First-principles data

## Al₄FeGe₂Sc₂ (space group I4/mmm)
TM results
electronic density of states near the Fermi level (within about 0.2 eV): 0.444 states/eV per atom

## Hf2Au2In (space group P42/mnm), (100) surface, 11.2 Å film
r2SCAN results
electronic density of states near the Fermi level (within about 0.2 eV): 0.641 states/eV per atom